First-principles data

C11b NbSi2 in I4/mmm, neutral Si vacancy, 27-atom cell by PBE -> D(E) averaged from about 0.4 eV below to about 0.4 eV above EF 0.405 states/eV per atom
Al4 C5 Hf1 Zr1 in R3m, no. 160, neutral missing C atom (site 5 of 5), 33-atom host supercell by PBE -> D(E) averaged from about 0.4 eV below to about 0.4 eV above EF 0.081 states/eV per atom
S3 Se1 Ta3 in Cm, no. 8 by PBE -> D(E) averaged from about 0.4 eV below to about 0.4 eV above EF 0.443 states/eV per atom
Au1 Cu1 Li1 in Imma, no. 74, Al incorporated on the Li sublattice, with 12.5% aluminum by PBE -> D(E) averaged from about 0.4 eV below to about 0.4 eV above EF 0.328 states/eV per atom
Ni12 Pd2 Pt1 in C2/m, no. 12 by PBEsol -> D(E) averaged from about 0.4 eV below to about 0.4 eV above EF 1.569 states/eV per atom, spin polarisation of the electronic states near the Fermi level -64.91 %, maximum local spin moment 0.715 Bohr magnetons
Hf1 N2 Nb1 in P-6m2, no. 187 by PBEsol -> D(E) averaged from about 0.4 eV below to about 0.4 eV above EF 0.355 states/eV per atom
beta-MoB2 in R-3m, no. 166, neutral interstitial O atom, 24-atom host supercell by PBEsol -> D(E) averaged from about 0.4 eV below to about 0.4 eV above EF 0.227 states/eV per atom
Hf1 O6 Ru1 Sr2 in I4/m, no. 87 by PBEsol -> D(E) averaged from about 0.4 eV below to about 0.4 eV above EF 0.299 states/eV per atom, spin polarisation of the electronic states near the Fermi level -60.53 %, maximum local spin moment 1.381 Bohr magnetons
Hf1 S1 Se1 in P-6m2, no. 187, neutral missing S atom, 24-atom host supercell by PBE -> D(E) averaged from about 0.4 eV below to about 0.4 eV above EF 0.149 states/eV per atom
Ba1 Cd11 in I41/amd, no. 141, Ag incorporated on the Cd sublattice (site 2 of 3), 1 out of 22 by vdW-DF-cx (remark: doubtful: the average over energy may be far from the value at the Fermi level itself, and can even change the other way) -> D(E) averaged from about 0.4 eV below to about 0.4 eV above EF 0.259 states/eV per atom
Ag1 Ge1 N4 Sc2 in P-6m2, no. 187, Mo incorporated on the Sc sublattice, 1 out of 8 by PBEsol -> D(E) averaged from about 0.4 eV below to about 0.4 eV above EF 0.112 states/eV per atom
VTiCN in R3m, Nb substituting for Ti, 1 in 7 by PBEsol -> D(E) averaged from about 0.4 eV below to about 0.4 eV above EF 0.427 states/eV per atom